{"compound": "trigonal Ca2ZnO3", "space_group": "P-3m1", "method": "r²SCAN+D3(BJ)", "ε∞ (isotropic average)": 3.926, "long-wavelength index of refraction (isotropic average)": 1.981, "birefringence Δn (ne − no)": -0.040}
{"compound": "MgCd3HgTe5", "space_group": "R3m", "method": "PBEsol", "enthalpy of formation [eV atom⁻¹]": -0.4}
{"compound": "TaNi5", "space_group": "F-43m", "system": "-2.4% uniaxial strain along [111]", "method": "r2SCAN", "remark": "without LO-TO splitting", "highest-frequency Γ mode without LO–TO splitting [1/cm]": 472}
{"compound": "Au2CaSiSe2Te2", "space_group": "C2", "method": "PET-OMAD-S+D3(BJ) (machine-learned potential)", "enthalpy of formation [eV atom⁻¹]": -0.4}